## L21 AlCu2Mn, (1 1 0) facet, film thickness 4.1 Å
DFT (PBEsol) results
net magnetic moment μ: 1.03 μ_B/atom

## HgZn2Se3 (Cc), (010) surface, 12.3 Å film
DFT (PBEsol) results
electron affinity: 4.48 eV

## AuBa8Cu3Ir4 (R3m, #160)
DFT (PBEsol) results
volume per atom: 34.3 Å³ per atom

## Cu5Mo (P4/mmm, #123), (1 1 0) facet, film thickness 3.6 Å
MACE-MPA-0 (machine-learned potential) results
surface energy γ: 1.56 J/m²

## As4Ga3In2Sb (Cm, #8), neutral interstitial Cu atom, supercell size: 30 atoms, reference: pure elements
r²SCAN+rVV10 results
E_f: 1.87 eV

## Ca4GeP (P4/mmm, #123), Sc substituting for Ca, 1 of 16 replaced
hybrid DFT (HSE06) results
remark: doubtful: it includes the strain energy of another functional's geometry
substitution energy E_sub: 0.56 eV

## Ba6RhSb2 (P31m, #157), neutral interstitial C atom, supercell size: 27 atoms, reference: pure elements
PET-OMAD-S (machine-learned potential) results
E_f: 0.76 eV

## IrTiV2 (Ama2, #40)
DFT (r2SCAN) results
DOS near E_F (about ±0.2 eV): 0.717 states/eV per atom